Formula	Symmetry	Case	Theory	Remark	Result
Pt3Ge	C2/m, No. 12	-	r²SCAN	-	bulk modulus B0 211 GPa
Ni6O5(O2)	P-3m1	-	r²SCAN+U	-	V/N 9.2 Å3/atom
BaThSbS	P4/nmm, No. 129	-	r²SCAN+rVV10	-	ρ_calc 6.75 g cm⁻³; E_hull (compound itself excluded from the hull) 12 meV per atom; E_coh 5.37 eV/atom; D(EF) 0.41 per eV per atom
Bi2NbO4Cl3	P2_1/m, No. 11	-	r²SCAN+rVV10	-	E_form -1.90 eV/atom
GaAsO3	P6322	-	r²SCAN	-	V/N 13.8 Å3/atom
ZnGaAlTeSe3	P1, No. 1	start: HSE06	G₀W₀@HSE06	-	minimum direct energy gap Eg from HSE06-based G₀W₀ 2.96 eV; G0W0 offset of the lowest direct gap above the band gap (HSE06 starting point) 0.00 eV
Bi3Sc2Al3O12	Ia-3d, No. 230	-	r²SCAN	-	net magnetization 0.00 Bohr magnetons per atom
Sr2LaIn4B4N4	P-6m2, No. 187	-	r²SCAN	the magnetic order is undecided	net magnetization 0.05 Bohr magnetons per atom